With GGA-PBEsol, we obtain for Cd6S2SeTe3 (Cm) a hole eff. mass (directional harmonic avg.) of 0.122 m₀. Calculations on Ga7P4As3 (R3m) with TASK yield a hole eff. mass (directional harmonic avg.) of 0.250 m₀. Calculations on α-boron oxide (P3121) with r²SCAN (remark: doubtful) yield a hole eff. mass (directional harmonic avg.) of 3.396 m₀. With mBJ, we obtain for scheelite strontium tungstate (I41/a) (-3% axial strain in the [110] direction) (remark: doubtful) a hole eff. mass (directional harmonic avg.) of 2.901 m₀. With GGA-PBEsol, we obtain for ordered In0.3Ga0.1Al0.6As0.6Sb0.4 (C2) (uniaxially strained by +2% along [100], zero transverse strain) a hole eff. mass (directional harmonic avg.) of 0.109 m₀, an E_strained − E_unstrained of 2.847 meV atom⁻¹ and a σ (uniaxial, tension positive) of 1.712 GPa. Calculations on Ba2SiTeSe3 (P21/m) with GLLB-SC (remark: doubtful) yield a hole eff. mass (directional harmonic avg.) of 0.809 m₀. With DFT-LDA, we obtain for HfSSe (P63mc) a hole eff. mass (directional harmonic avg.) of 0.273 m₀. With r²SCAN, we obtain for Na2LiCa6N3S3 (C2/m) a hole eff. mass (directional harmonic avg.) of 0.607 m₀. With r²SCAN, we obtain for In3Al4P4As3 (R3m) (at a pressure of 4.5 GPa) a hole eff. mass (directional harmonic avg.) of 0.286 m₀. Calculations on NaScTe2 (R-3m) with r²SCAN yield a hole eff. mass (directional harmonic avg.) of 0.307 m₀, a polycrystalline shear modulus in the Voigt-Reuss-Hill approximation of 22.46 GPa, a Young's modulus (Voigt–Reuss–Hill average) of 55.61 GPa, a C11 of 75.45 GPa and a C12 of 19.94 GPa. Calculations on CH4N2O (P21212) (at a pressure of 2 GPa) with PBEsol+D3 yield a hole eff. mass (directional harmonic avg.) of 3.073 m₀. Calculations on rock-salt rubidium fluoride (uniaxially strained by +2% along [001], zero transverse strain) with r²SCAN (remark: doubtful) yield a hole eff. mass (directional harmonic avg.) of 2.873 m₀. With TPSS, we obtain for KAu2P (I-42d) (+0.75% equibiaxial strain in (001)) (remark: doubtful) a hole eff. mass (directional harmonic avg.) of 0.264 m₀, an E_strained − E_unstrained of 0.218 meV atom⁻¹ and a direction-averaged in-plane stress σip (positive for tension) of 0.169 GPa. With r²SCAN+rVV10, we obtain for InSbSe2 (R3m) a hole eff. mass (directional harmonic avg.) of 0.172 m₀. Calculations on C6NH6Br3 (P21/m) (-2% equibiaxial strain in (001)) with r²SCAN+D3(BJ) (remark: doubtful) yield a hole eff. mass (directional harmonic avg.) of 2.361 m₀. Calculations on NiAs-type MgTe (P63/mmc) (+1% uniaxial strain along [1-100]) with HLE17 yield a hole eff. mass (directional harmonic avg.) of 0.386 m₀.